In4N3Sb [P3m1]; optB88-vdW; DOS within ~0.2 eV of EF 0.207 states/eV per atom
CoTaTi [P3m1]; GGA-PBE; net magnetization 0.22 μ_B/atom
fcc Cu; EAM (force field); Hill shear modulus 47.96 GPa; Young's modulus E in the Hill approximation 128.9 GPa; C11 170.0 GPa; C12 121.8 GPa; C44 75.81 GPa; Poisson's ratio νH in the Hill approximation 0.344; vs experiment: shear modulus 48 GPa (bulk), Young's modulus 117 GPa (fcc), C11 168.3 GPa (single crystal, 298 K), C12 123 GPa (fcc, single crystal, 298 K), C44 75 GPa (single crystal, 300 K), Poisson's ratio 0.35 (fcc)
antifluorite Rb2S, at 1.5 GPa; HSE06@PBE; theoretical lowest direct bandgap 3.496 eV
Sb2Te3 [R-3m]; SevenNet-0+D3(BJ) (machine-learned potential); lowest optical phonon frequency at Γ (imaginary shown as negative) 44.20 cm-1
ordered In0.25Sc0.25Al0.5N [P3m1]; PET-MAD-S 1.6 (machine-learned potential); lowest optical phonon frequency at Γ (imaginary shown as negative) 88.51 cm-1
Cd2CoGa3Ho [P-4m2]; MACE-MPA-0 (machine-learned potential); Hill shear modulus 38.26 GPa; Young's modulus E in the Hill approximation 97.97 GPa; C11 120.5 GPa; C12 51.55 GPa; C13 54.03 GPa; C33 109.1 GPa
EuCaMn4P4 [P2/m], -1.6% biaxial strain in the (001) plane; GGA-PBE; longest center-to-vertex distance in the Ca coordination polyhedron 2.901 Å; relative change in the (001) interplanar spacing 0.972 %